Calculated properties

* gas-phase reaction SiMe(OMe)3 → SiHMe(OMe)2 + HCHO: ωB97M-V//PBE0-D3(BJ) (remark: not checked against measurements) activation enthalpy at 298 K (one step) 302.8 kJ/mol, Gibbs energy of activation at 298 K and 1 bar (one step) 309 kJ/mol, Gibbs energy of activation at 500 K and 1 bar (one step) 312 kJ/mol, Gibbs energy of activation at 700 K and 1 bar (one step) 314 kJ/mol
* the gas-phase reaction NbCl5 + NH3 → NbCl4(NH2) + HCl: ωB97M(2)//PBE0-D3(BJ) (remark: not checked against measurements; the barrier from the reactants' complex may be much higher) activation enthalpy at 298 K (one step, from separated reactants) 29.6 kJ/mol
* gas-phase reaction TiCl3(O2CH) → TiHCl3 + CO2: CCSD(T)//PBE0-D3(BJ) (remark: not checked against measurements) activation enthalpy at 298 K (one step) 156.8 kJ/mol
* gas-phase reaction Co(Me-amd)3 + H2O → Co(OH)(Me-amd)2 + HMe-amd, Me-amd: N,N'-dimethylacetamidinato: r2SCAN-D4//PBE0-D3(BJ) (remark: not checked against measurements; the saddle lies below the separated products; the program warned about an electronic state; the products need a change of spin; the barrier from the reactants' complex may be much higher) activation enthalpy at 298 K (one step, from separated reactants) 36.2 kJ/mol
* the gas-phase reaction Sn(iPr)(NMe2)3 + HF → Sn(iPr)F(NMe2)2 + HNMe2: ωB97M-V//PBE0-D3(BJ) (remark: not checked against measurements; the reactants first form a complex; the barrier from the reactants' complex may be much higher) activation enthalpy at 298 K (one step, from separated reactants) -62.8 kJ/mol, Gibbs energy of activation at 298 K and 1 bar (one step, from separated reactants) -17 kJ/mol, Gibbs energy of activation at 500 K and 1 bar (one step, from separated reactants) 14 kJ/mol, Gibbs energy of activation at 700 K and 1 bar (one step, from separated reactants) 45 kJ/mol
* gas-phase reaction BCl2(NEt2) → BHCl2 + EtN=CHMe: CCSD(T)//PBE0-D3(BJ) (remark: not checked against measurements) activation enthalpy at 298 K (one step) 250.3 kJ/mol
* gas-phase reaction W(OEt)6 + NH3 → W(NH2)(OEt)5 + EtOH: PBE0-D3(BJ) (remark: not checked against measurements; the barrier from the reactants' complex may be much higher) activation enthalpy at 298 K (one step, from separated reactants) 101.4 kJ/mol, activation entropy at 298 K and 1 bar (one step, from separated reactants) -173 J/(mol K)
* gas-phase reaction TaI5 + NH3 → TaI4(NH2) + HI: ωB97M(2)//ωB97M-V (remark: not checked against measurements; the barrier from the reactants' complex may be much higher) activation enthalpy at 298 K (one step, from separated reactants) 34.1 kJ/mol
* protonolysis reaction TiCl4 + CH3CH(CH3)OH → Ti(CH3CH(CH3)O)Cl3 + HCl in the gas phase: r2SCAN-D4//ωB97X-D3(BJ) (remark: the same calculation in ωB97M-V missed its lab check on activation energies) activation enthalpy at 298 K (from separated reactants, singlet path) -0.6 kJ/mol
* gas-phase reaction AlHMe2 + NH3 → AlMe2(NH2) + H2: CCSD(T)//PBE0-D3(BJ) (remark: not checked against measurements; the barrier from the reactants' complex may be much higher) activation enthalpy at 298 K (one step, from separated reactants) 5.3 kJ/mol
* gas-phase reaction Si(OCH3)3(CH2CH2CH3) + C6H5OH → Si(OCH3)2(OC6H5)(CH2CH2CH3) + CH3OH, second reactant: a molecular model of a phenolic hydroxyl; surface modeled: an oxidised carbon mask, or a resist: ωB97M-V//ωB97X-D3(BJ) (remark: not checked against measurements) activation enthalpy at 298 K (from separated reactants, singlet path) 83.2 kJ/mol
* gas-phase reaction Hf(CH3O)(MeCp)2(CH3) + SiH(NH2)3 → HfH(CH3O)(MeCp)2 + Si(CH3)(NH2)3, second reactant: a molecular model of a hydride on nitride; surface modeled: silicon nitride: PW6B95-D3(BJ)//ωB97X-D3(BJ) (remark: not checked against measurements) activation enthalpy at 298 K (from separated reactants, singlet path) 77.0 kJ/mol